First-principles data

Ge2BiGaS5 in P3m1 was studied in DFT (LDA), where its lowest ω_opt(Γ) (< 0 if imaginary) equals -62.29 cm^-1. Within PET-MAD-S 1.6 (machine-learned potential), SnK2As2 in Ibam is found to have a lowest ω_opt(Γ) (< 0 if imaginary) of 41.40 cm^-1. Within DFT-PBEsol, ZnSnN2 in R3m (on the lattice of ZnGeN2) is found to have a lowest ω_opt(Γ) (< 0 if imaginary) of 55.40 cm^-1. cubic perovskite caesium magnesium fluoride was studied in DFT-PBE, where its lowest ω_opt(Γ) (< 0 if imaginary) equals 140.5 cm^-1, its mean high-frequency relative permittivity equals 2.427, its mean long-wavelength refractive index equals 1.558 and its extraordinary minus ordinary refractive index equals 0.000. Within PET-OMat-S (machine-learned potential), NbTi3HfN5 in I4mm is found to have a lowest ω_opt(Γ) (< 0 if imaginary) of 92.15 cm^-1. GaInAsSb in Pmm2 was studied in DFT-PBEsol, where its lowest ω_opt(Γ) (< 0 if imaginary) equals 47.29 cm^-1. Within DFT-PBE, Sn3Si2GeO12 in P2 (at 10 GPa) is found to have a lowest ω_opt(Γ) (< 0 if imaginary) of 23.62 cm^-1. Within SevenNet-0 (machine-learned potential), Ti2TaWCo8 in R3m is found to have a lowest ω_opt(Γ) (< 0 if imaginary) of 47.88 cm^-1. Within MACE-MPA-0+D3(BJ) (machine-learned potential), SnHfPb2O6 in I4mm is found to have a lowest ω_opt(Γ) (< 0 if imaginary) of -96.54 cm^-1. A two-dimensional crystal of HfSSe (+1% biaxial strain in its plane) was studied in DFT (LDA), where its lowest ω_opt(Γ) (< 0 if imaginary) equals 108.4 cm^-1. Within DFT (LDA), rutile titanium(IV) oxide (+1.5% biaxial strain in the (100) plane) is found to have a lowest ω_opt(Γ) (< 0 if imaginary) of 84.26 cm^-1. Within DFT-PBEsol, rock-salt magnesium monosulfide (-1.5% uniaxial strain along [001], other dimensions held) is found to have a lowest ω_opt(Γ) (< 0 if imaginary) of 241.6 cm^-1, a mean high-frequency relative permittivity of 5.480, a mean long-wavelength refractive index of 2.341 and an extraordinary minus ordinary refractive index of -0.009. Experiment gives unstrained MgS (Fm-3m) a refractive index of 2.271 (at 589 nm, 298 K). Experiment gives unstrained MgS (rock-salt, Fm-3m) an electronic permittivity of 5.11. Within revPBE+D3(BJ), hexagonal trilithium phosphide in P63/mmc is found to have a lowest ω_opt(Γ) (< 0 if imaginary) of 137.7 cm^-1. AlRuLa2O6 in P4/mmm was studied in PET-OMat-S (machine-learned potential), where its lowest ω_opt(Γ) (< 0 if imaginary) equals -72.42 cm^-1. LiNbO3-type magnesium titanium trioxide was studied in DFT-PBEsol, where its lowest ω_opt(Γ) (< 0 if imaginary) equals 239.5 cm^-1. A sheet of ZrTe2 was studied in DFT-PBEsol, where its lowest ω_opt(Γ) (< 0 if imaginary) equals 97.45 cm^-1.